Computed values

* DyBi2O4Cl (P4/mmm): r2SCAN + spin-orbit coupling intrinsic Saa(900 K) -644 μV K⁻¹, undoped c-axis Seebeck coefficient at 900 K -519 μV K⁻¹